{"compound": "decomposition of adsorbed SiI₃N(C(CH₃)(NCH(CH₃)₂))(CH(CH₃)₂) to adsorbed SiI₂N(C(CH₃)(NCH(CH₃)₂))(CH(CH₃)₂) and an adsorbed iodine atom on the Ni termination of δ-Ni₂Si(100) (indexed with b < a < c)", "method": "r²SCAN+rVV10//rev-vdW-DF2", "remark": "the same calculation in rev-vdW-DF2 missed its lab check; a lower, chelated state may have been missed; further bonds break past the saddle", "activation energy from the adsorbed reactant [eV]": 0.15}
{"compound": "CHCCHC* → CCHCC* + H* on Ru(10-15)", "method": "r²SCAN+rVV10//rev-vdW-DF2", "remark": "the same calculation in rev-vdW-DF2 missed its lab check", "activation energy from the adsorbed reactant [eV]": 0.74}
{"compound": "SiCl₂(CH₃)₂* → SiCl(CH₃)₂* + Cl* on Cu(111)", "method": "r²SCAN+rVV10//rev-vdW-DF2", "remark": "the same calculation in rev-vdW-DF2 missed its lab check", "activation energy from the adsorbed reactant [eV]": 0.85, "transition-state energy referenced to the vapor-phase reactant [eV]": 0.30}
{"compound": "SiH₂Cl* → SiH₂* + Cl* on Mo(321)", "method": "RPBE//rev-vdW-DF2", "remark": "further bonds break past the saddle", "activation energy from the adsorbed reactant [eV]": 0.29}
{"compound": "CH₃N_ad → CH₂N_ad + H_ad on RhSi(011) (MnP-type, Si-terminated, axes b < a < c)", "method": "RPBE//rev-vdW-DF2", "activation energy from the adsorbed reactant [eV]": 0.47}
{"compound": "dissociation of adsorbed CCHCHCHC to adsorbed CHCHCHC and C on the Rh(111) surface with atomic nitrogen preadsorbed at a coverage of 4.0 nm⁻²", "system": "surface cell area 1.01 nm²", "method": "optB88-vdW//rev-vdW-DF2", "remark": "the same calculation in rev-vdW-DF2 missed its lab check on clean surfaces' barriers", "activation energy from the adsorbed reactant [eV]": 1.82, "difference in gas-referenced transition-state energy between the covered and clean surfaces (covered − clean) [eV]": 0.65}
{"compound": "the reaction CCOH* → CCO* + H* on Ir(211)", "method": "r²SCAN+rVV10//rev-vdW-DF2", "remark": "the same calculation in rev-vdW-DF2 missed its lab check", "activation energy from the adsorbed reactant [eV]": 1.18}
{"compound": "dissociation of N(CH₃)₂* into CH₃NCH₂* and H* on N-terminated ε-TaN(10-11)", "method": "rev-vdW-DF2", "remark": "this method missed its lab check", "activation energy from the adsorbed reactant [eV]": 0.94}
{"compound": "SiHOCH(CH₃)₂* → CH₃CH(CH₃)O* + SiH* on the Si-terminated C49-TiSi₂(021) surface (a < c < b)", "method": "rev-vdW-DF2", "remark": "this method missed its lab check; the surface itself rearranges", "activation energy from the adsorbed reactant [eV]": 0.16}
{"compound": "CNH₂(ads) → CNH(ads) + H(ads) on Si-terminated NbSi₂(10-12)", "method": "r²SCAN+rVV10//rev-vdW-DF2", "remark": "the same calculation in rev-vdW-DF2 missed its lab check; the surface itself rearranges", "activation energy from the adsorbed reactant [eV]": 1.08}
{"compound": "the reaction Al(N(CH3)2)2(acac)* → Al(N(CH3)2)(acac)* + N(CH3)2* on Al/Rh-terminated RhAl(110)", "system": "acac: acetylacetonate", "method": "r²SCAN+rVV10//rev-vdW-DF2", "remark": "the same calculation in rev-vdW-DF2 missed its lab check", "activation energy from the adsorbed reactant [eV]": 0.54, "transition-state energy referenced to the vapor-phase reactant [eV]": -2.15}
{"compound": "reaction Ni(Me-amd)2* → Ni(CH3NC(CH3)NCH2)(Me-amd)* + H* on Al/Ni-terminated NiAl(110)", "system": "Me-amd: N,N'-dimethylacetamidinate", "method": "rev-vdW-DF2", "remark": "this method missed its lab check", "activation energy from the adsorbed reactant [eV]": 1.11, "transition-state energy referenced to the vapor-phase reactant [eV]": -2.23}